Calculated properties

Ga2Cu2S3Te (C2) by r2SCAN => elastic Debye temperature 324.5 K
NbCoNiAl (F-43m) by revTPSS (remark: doubtful: the cell isn't fully relaxed) => elastic Debye temperature 370.8 K
intermetallic TaCrPt6 (P-6m2) by r2SCAN => elastic Debye temperature 288.3 K
MgZn3Te4 (magnesium zinc telluride) (P-4m2) by PBEsol => elastic Debye temperature 209.3 K